First-principles data

crystal & case & theory & remark & result \\
\hline
a-In–Ga–Zn–O with cation ratio In:Ga:Zn = 1:4:1 & Ga atom (bonded to 4 O at 1.81 to 1.88 Å) (the lower in coupling of 2 such), defect-free, melt-quenched sample 4 & r²SCAN with semicore states & such values missed their lab check; a learned potential made the glass & ⁷¹Ga C_Q 17.6 MHz \\
amorphous Ga-Zn mixed oxide with a molar Ga-to-Zn ratio of 2:1 & Ga atom (bonded to 4 O; 3.16 Å from the defect) at interstitial H (charge -1; as H on metal; nearest metals Zn at 1.7 Å, Ga at 1.7 Å, Ga at 3.2 Å, Ga at 3.3 Å and Ga at 3.4 Å) & LAK on r²SCAN geometries & such values missed their lab check; a learned potential made the glass; usually not the lowest form at this charge; includes a lasting rearrangement of the glass & ⁷¹Ga C_Q -11.3 MHz \\
amorphous Ga-Zn mixed oxide with a molar Ga-to-Zn ratio of 5:1 & Ga atom (bonded to 4 O at 1.84 to 1.88 Å) (the lower in coupling of 2 such), defect-free, melt-quenched sample 3 & r²SCAN with semicore states & such values missed their lab check; a learned potential made the glass & ⁷¹Ga C_Q -9.2 MHz \\
amorphous In-Ga mixed oxide with a molar In-to-Ga ratio of 1:5 & Ga atom (bonded to 5 O; 3.81 Å from the defect) at an O vacancy (charge +2; the missing O was bonded to 3 Ga; nearest metals Ga at 1.8 Å, Ga at 2.3 Å, Ga at 2.4 Å, Ga at 2.5 Å and In at 3.5 Å) & HSE06 on r²SCAN geometries & such values missed their lab check; a learned potential made the glass & ⁷¹Ga C_Q 10.4 MHz \\
amorphous Ga2O3 (a-Ga2O3) & Ga atom (bonded to 5 O; to 4 O without the defect; 3.93 Å from the defect) at an O vacancy (charge +2; the missing O was bonded to 3 Ga; nearest metals Ga at 1.9 Å, Ga at 2.1 Å, Ga at 2.4 Å, Ga at 3.5 Å and Ga at 3.5 Å) & r2SCAN & such values missed their lab check; a learned potential made the glass & ⁷¹Ga C_Q 8.2 MHz; asymmetry parameter of the nuclear quadrupole interaction 0.54 \\
amorphous In-Ga mixed oxide with a molar In-to-Ga ratio of 1:2 & Ga atom (bonded to 5 O at 1.89 to 2.05 Å), defect-free, melt-quenched sample 5 & r²SCAN with semicore states & such values missed their lab check; a learned potential made the glass; the sign means little, as η is near 1 & ⁷¹Ga C_Q 20.7 MHz \\